Computed values

Within HSE06+D3(BJ), a substitutional Cl impurity at the Se site (site 1 of 3) in TaSn₃S₄Se₄ (Pm) (1 in 8) is found to have an electronic DOS in a window of about ±0.4 eV centered on the Fermi energy of 0.212 states/eV per atom. the CaFeCoC₂(100) surface (I4̄m2) (8.5 Å film) was studied in GGA-PBEsol, where its electronic DOS in a window of about ±0.2 eV centered on the Fermi energy equals 0.482 states/eV per atom. Within r²SCAN, ordered MgSn₀.₅Ge₀.₅O₃ (C2/m) (remark: doubtful: the cell and its end members may not have kept one structure) is found to have an alloy formation enthalpy from the Cmcm parent compounds MgGeO₃ and MgSnO₃ of 12.05 meV atom⁻¹. Mg5SbZn3S9 (P1) (far pair) was studied in DFT-LDA (remark: doubtful), where its theoretical maximum gap around the Fermi energy equals 0.886 eV.